Calculated properties

a-SiO2 (4.1 OH/nm²), reaction O-[C4H12NSi]* + MoF6 → O-MoF5* + [C4H12NSi]F at a full inhibitor layer of bis(dimethylamino)dimethylsilane (bound by SiMe2(NMe2)2 + H* → SiC4H12N* + C2H7N; 2.1 per nm²), less one molecule per cell,, 1.45 nm² cell, gas at 10 Pa / transition-state theory on HSE06-D3(BJ)//r2SCAN+rVV10 (remark: not checked against measurements; its electronic state is in doubt; one patch of a glass that a learned potential made; the reference layer relaxed to a lower form; the slab has a lower form; with estimated vibrations) / log10 of the net rate per site in s⁻¹ at 250 °C, ignoring competing reactions: -17.2 / log10 of the net rate per site in s⁻¹ at 400 °C, ignoring competing reactions: -13.3 / log10 of the net rate per site in s⁻¹ at 550 °C, ignoring competing reactions: -10.7